{"formula": "α-PbO2-type TiO2 with 1 Pb and 2 Ta both substituting for Ti per 8 formula units", "case": "lowest-energy config. found, stress σ = 0, s.g. P1", "xc": "r²SCAN+rVV10", "remark": "not checked against measurements; the α-PbO2-type cell is partly reconstructed; the α-PbO2-type cell's phonons weren't tested", "⟨Ta–X⟩ bond length [angstrom]": 2.007, "ECN of Ta": 6, "⟨Ti–X⟩ bond length [angstrom]": 1.932, "ECN of Ti": 5.2, "⟨Pb–X⟩ bond length [angstrom]": 2.446, "ECN of Pb": 6.7}